Simulation summary

| Compound | Case | Method | Remark | Average energy above the valence band maximum of the Ta d level in the conduction band [eV] | Conduction-band Ta d-level bottom (VBM set to zero) [eV] | Maximum energy of the Ta d band within the conduction band (VBM = 0) [eV] | Fractional occupation of the Ta d level in the conduction band [%] | Dopant (Ta) contribution to the Ta d level within the conduction band (CB) [%] |
|---|---|---|---|---|---|---|---|---|
| ZnO (P63mc) with Ta on 6.25% of the Zn sites (2.6×10²¹ cm⁻³) | periodic array of neutral dopants, at the undoped r2SCAN lattice, site symmetry 1, no spin-orbit coupling | r2SCAN | not checked against measurements; the host is distorted throughout the cell; another form is close in energy, and other methods may prefer it; its carriers are neither clearly free nor bound | 4.37 | 3.37 | 5.38 | 0.0 | 50 |